First-principles data

Q: What does PBE+D3(BJ) give for monoclinic SnPtS₄ [#12] (-1% biaxial strain in the (100) plane)?
A: The conduction-band effective mass is 0.41 m_e.

Task: estimate the GFN1-xTB (tight binding) result for GeSi3 [Cm] (+1% uniaxial strain along [100], other dimensions held) (remark: doubtful).
Answer: conduction-band effective mass 0.38 m_e

Q: What does WC give for BaHfS3 [P3m1]?
A: The conduction-band effective mass is 0.80 m_e.

Task: estimate the revTPSS result for RbMgBi [P4/nmm].
Answer: conduction-band effective mass 0.07 m_e